At the r²SCAN level, Ba3Hg2 in P4/mbm shows a net magnetic moment μ of 0.00 μ_B/atom.

At the r²SCAN level, Sr2CoScPO3 in P4/nmm (remark: the magnetic order is undecided) shows a net magnetic moment μ of 0.08 μ_B/atom.

At the r²SCAN level, In1 Na2 O6 Re1 in P2_1/c, No. 14 shows a net magnetic moment μ of 0.00 μ_B/atom.

At the r²SCAN level, B3 C3 Na2 in P-62m, No. 189 shows a net magnetic moment μ of 0.00 μ_B/atom.

According to r²SCAN+rVV10, Cl3 Cs2 I1 Sn1 in Cmc2_1, No. 36 has a net magnetic moment μ of 0.00 μ_B/atom.

At the r²SCAN+U level, Fe1 In1 Li2 O4 in Pm, No. 6 shows a net magnetic moment μ of 0.00 μ_B/atom.

According to r²SCAN, Pd2BeAl in P4/mmm has a net magnetic moment μ of 0.00 μ_B/atom.

According to HSE06, As1 O3 Tl1 in P-31m, No. 162 has a net magnetic moment μ of 0.00 μ_B/atom.

At the r²SCAN level, Ag1 Mg9 Si5 in I-4, No. 82 shows a net magnetic moment μ of 0.00 μ_B/atom.

At the r²SCAN level, B4 Cr1 Lu1 in Cmmm, No. 65 shows a net magnetic moment μ of 0.00 μ_B/atom.

According to r²SCAN, H1 Li2 in R-3m, No. 166 has a net magnetic moment μ of 0.00 μ_B/atom.

At the r²SCAN level, Fe1 La2 O6 Pd1 in C2/m, No. 12 (remark: the magnetic order is undecided) shows a net magnetic moment μ of 0.40 μ_B/atom.

According to r²SCAN, K2 O3 Te1 in P-3, No. 147 has a net magnetic moment μ of 0.00 μ_B/atom.

According to r²SCAN+D4, Ge3 Se1 Te2 in P3m1, No. 156 has a net magnetic moment μ of 0.00 μ_B/atom.

According to r²SCAN, Ag2 S4 Si1 Sr1 in I-42m, No. 121 has a net magnetic moment μ of 0.00 μ_B/atom.

At the r²SCAN level, Rb3TlF4 in Pm-3m shows a net magnetic moment μ of 0.00 μ_B/atom.

According to r²SCAN, MnP-type PdSn has a net magnetic moment μ of 0.00 μ_B/atom.

According to r²SCAN+rVV10, Cu1 Li3 S2 in Ibam, No. 72 has a net magnetic moment μ of 0.00 μ_B/atom.

According to r²SCAN, Ba1 Br1 N3 in P2_1/m, No. 11 has a net magnetic moment μ of 0.00 μ_B/atom.

According to LDA, YNiAl4 in Cmcm has a net magnetic moment μ of 0.00 μ_B/atom.

According to r²SCANh, AcCl3 in P63/m has a net magnetic moment μ of 0.00 μ_B/atom.

At the r²SCAN level, Fe3 S4 Se2 in P2_1/c, No. 14 shows a net magnetic moment μ of 0.00 μ_B/atom.

At the r²SCAN level, Ce1 Ge1 Pd1 in Pnma, No. 62 shows a net magnetic moment μ of 0.00 μ_B/atom.

At the r²SCAN level, Al2 Ca1 P2 in R-3m, No. 166 shows a net magnetic moment μ of 0.00 μ_B/atom.